Calculated properties

1. GaF3(01-12) at its sixfold site, reaction Ga* + 3 F* + C2H6(g) → Ga vacancy + GaF2(C2H5)(g) + HF(g) at a top Ga atom (originally bonded to 6 F), 2.01 nm² cell: HSE06-D3(BJ)//r2SCAN+rVV10 (remark: r2SCAN+rVV10 missed its lab check on which materials etch) overall reaction energy, normalized per atom removed 4.61 eV